Simulation summary

NaS₂ (I4̄2d) was studied in r2SCAN, where its incompressibility equals 23 GPa.

Y3NiGa10 (Pmmm) was studied in r2SCAN, where its incompressibility equals 89 GPa.

Within r2SCAN, HfNi12Zn3 (P4/mmm) is found to have an incompressibility of 194 GPa.

marcasite-type FeP₂ (Pnnm) was studied in r2SCAN, where its incompressibility equals 188 GPa.